Hf2CN (R-3m), neutral N-on-C antisite, 52-atom cell, from the pure elements / DFT-PBEsol / E_form: -1.7 eV